Computed values

DFT (PBEsol) gives CdPoO3 (Pna21, no. 33) a computed band gap of 2.62 eV.
r2SCANh gives Na4SiSe4 (P-43n) a computed band gap of 3.69 eV.
DFT (PBE) predicts that Fe7Co5Ga4 (P-43m) has a computed band gap of 0.00 eV.
r2SCAN meta-GGA predicts that K4Mn7As6 (P-4m2, no. 115) has a computed band gap of 0.74 eV.